Computed values

GaBiO₃ in Cm | HSE06+D3 | E_form: -1.59 eV atom⁻¹